Calculated properties

1. OH-terminated amorphous SiO2 (4.1 OH nm⁻²), MoO2Cl2 adsorbed on a full inhibitor layer of pinacolborane (bound by HBpin + H* → BC6H12O2* + H2; 2.8 per nm²), 1.45 nm² cell, gas at 10 Pa: transition-state theory on HSE06-D3(BJ)//r2SCAN+rVV10 (remark: not checked against measurements; one patch of a glass that a learned potential made; the reference layer relaxed to a lower form; the slab has a lower form; with estimated vibrations) log10 of the equilibrium fractional coverage by the intact molecule, ignoring reactions (400 °C) -9.3
2. amorphous Si3N4 with 4.3×10¹⁴ cm⁻² NH2 and 4.3×10¹⁴ cm⁻² NH, WF6 adsorbed on a full inhibitor layer of acetic acid (bound by AcOH + NH2* → C2H3O2* + NH3; 4.3 per nm²), less one molecule per cell,, 1.16 nm² cell, gas at 10 Pa: transition-state theory on rev-vdW-DF2//r2SCAN+rVV10 (remark: not checked against measurements; one patch of a glass that a learned potential made; the slab has a lower form; with estimated vibrations) log10 of the equilibrium fractional coverage by the intact molecule, ignoring reactions (400 °C) -9.9